hybrid DFT (HSE06) run on wurtzite GaN, silver substituting for gallium (AgGa), charge -1, spin 1/2, about C3v symmetry, nucleus: N with 3 Ga at 1.92 to 1.93 Å and 1 Ag at 2.14 Å, with the most spin finished: ¹⁴N principal hyperfine coupling constant (smallest in magnitude) = 11.9 MHz, principal component of A(¹⁴N) with the second-largest magnitude = 11.9 MHz, principal ¹⁴N hyperfine coupling constant of largest magnitude = 72.2 MHz, core spin-polarisation contribution to the ¹⁴N Fermi contact term = -20.4 MHz
hybrid DFT (HSE06) run on wurtzite AlN (space group P63mc), B on Al's site next to Li on Al's site, charge 0, spin 1, about C1 symmetry, nucleus: N with 1 B at 1.61 Å, 2 Al at 1.96 to 1.98 Å and 1 Li at 2.33 Å, with the most spin finished: ¹⁴N principal hyperfine coupling constant (smallest in magnitude) = -4.86 MHz, principal component of A(¹⁴N) with the second-largest magnitude = -5.25 MHz, principal ¹⁴N hyperfine coupling constant of largest magnitude = 49.3 MHz, core spin-polarisation contribution to the ¹⁴N Fermi contact term = -18.1 MHz